Computed values

Q: What does r2SCAN+rVV10 give for a zirconium monogermanide (110) (Pnma)/Bi$_2$Al$_4$O$_9$(010) (Pbam) junction?
A: The shortest distance across is 1.85 Å and the interface dipole is -0.144 eV.

Task: estimate the r2SCAN+rVV10 result for a rhenium(0001) (P6$_3$/mmc)/zirconia(110) (Pca2$_1$) junction.
Answer: shortest distance across 2.09 Å and interface dipole 1.71 eV

Task: estimate the r2SCAN+rVV10 result for a Cu$_3$Al(100) (Pmmn)/Cs$_2$P$_3$(111) (Fmmm) junction, coincidence cell 2.
Answer: shortest distance across 2.32 Å and interface dipole 2.87 eV

Task: estimate the r2SCAN+rVV10 result for a CuMnAs(001) (P4/nmm)/indium arsenide (100) (F-43m) junction.
Answer: shortest distance across 2.40 Å and interface dipole -1.00 eV

Q: What does r2SCAN+rVV10 give for a tungsten mononitride (0001) (P-6m2)/zirconium molybdate (20-1) (C2/c) junction?
A: The shortest distance across is 1.90 Å and the interface dipole is 0.0436 eV.

Q: What does r2SCAN+rVV10 give for a tantalum nitride (10-10) (P-62m)/calcium zirconate (100) (Pnma) junction, coincidence cell 3?
A: The shortest distance across is 1.96 Å.

Task: estimate the r2SCAN+rVV10 result for a sodium(110) (Im-3m)/LiPd(10-10) (P-6m2) junction, coincidence cell 2.
Answer: shortest distance across 2.73 Å

Q: What does r2SCAN+rVV10 give for a vanadium diboride (10-11) (P6/mmm)/beryllium oxide (10-10) (P6$_3$mc) junction?
A: The shortest distance across is 1.64 Å and the interface dipole is 0.919 eV.

Task: estimate the r2SCAN+rVV10 result for a zirconium(0001) (P6$_3$/mmc)/germanium disulfide (001) (P2$_1$/c) junction.
Answer: shortest distance across 2.47 Å and interface dipole -0.432 eV

Q: What does r2SCAN+rVV10 give for Pnma GeSe(100) on F-43m BP(100), fit 2?
A: The shortest distance across is 2.03 Å and the interface dipole is -0.110 eV.

Q: What does r2SCAN+rVV10 give for a Ti$_5$Si$_4$(100) (P4$_1$2$_1$2)/ruthenium diantimonide (010) (Pnnm) junction, coincidence cell 3?
A: The shortest distance across is 2.34 Å and the interface dipole is -0.848 eV.

Q: What does r2SCAN+rVV10 give for a BaAg$_5$(10-10) (P6/mmm)/barium titanate (210) (P4mm) junction?
A: The shortest distance across is 2.49 Å and the interface dipole is -0.307 eV.

Q: What does r2SCAN+rVV10 give for a Hf$_2$Ge(211) (I4/mcm)/RbDyS$_2$(0001) (R-3m) junction?
A: The shortest distance across is 3.78 Å and the interface dipole is 2.38 eV.

Task: estimate the r2SCAN+rVV10 result for a calcium chloride (010) (Pnnm)/silica(10-10) (P3$_2$21) junction, coincidence cell 4.
Answer: shortest distance across 2.05 Å

Task: estimate the r2SCAN+rVV10 result for a ZrRh$_3$(110) (Pm-3m)/KPrO$_2$(10-14) (R-3m) junction.
Answer: shortest distance across 2.07 Å and interface dipole 2.77 eV

Q: What does r2SCAN+rVV10 give for a molybdenum disilicide (101) (I4/mmm)/indium arsenide (110) (F-43m) junction?
A: The shortest distance across is 2.33 Å and the interface dipole is 0.995 eV.

Q: What does r2SCAN+rVV10 give for a titanium aluminum carbide 312 (0001) (P6$_3$/mmc)/indium antimonide (110) (F-43m) junction, coincidence cell 3?
A: The shortest distance across is 2.74 Å and the interface dipole is 0.643 eV.

Q: What does r2SCAN+rVV10 give for a tantalum nitride (10-10) (P-6m2)/hafnium silicate (110) (I4$_1$/amd) junction?
A: The shortest distance across is 1.87 Å and the interface dipole is -0.580 eV.

Task: estimate the r2SCAN+rVV10 result for a titanium nitride (100) (Fm-3m)/boron nitride (110) (F-43m) junction.
Answer: shortest distance across 2.63 Å and interface dipole -1.03 eV

Task: estimate the r2SCAN+rVV10 result for a hafnium dihydride (101) (I4/mmm)/zinc oxide (11-20) (P6$_3$mc) junction.
Answer: shortest distance across 1.97 Å and interface dipole -0.857 eV

Q: What does r2SCAN+rVV10 give for Fm-3m TiN(100) on Pm-3m RbAu(110), fit 2?
A: The shortest distance across is 2.92 Å and the interface dipole is 0.254 eV.

Q: What does r2SCAN+rVV10 give for an aluminum(111) (Fm-3m)/SrMg$_2$As$_2$(0001) (P-3m1) junction, coincidence cell 2?
A: The shortest distance across is 2.58 Å and the interface dipole is 0.679 eV.

Q: What does r2SCAN+rVV10 give for a platinum(111) (Fm-3m)/InGaO$_3$(0001) (P6$_3$/mmc) junction?
A: The shortest distance across is 2.01 Å and the interface dipole is -0.586 eV.

Q: What does r2SCAN+rVV10 give for a ruthenium diarsenide (010) (Pnnm)/silica(10-10) (P3$_2$21) junction?
A: The shortest distance across is 2.17 Å.